Simulation summary

Al(hfac)(CH3)2 adsorbed on Rh(211), hfac: hexafluoroacetylacetonate | rev-vdW-DF2 (remark: some starts fell apart, so it may be short-lived) | internal Al-O bond length of the adsorbate: 1.83 angstrom | r_max(C–F), adsorbate-internal bonds: 1.37 angstrom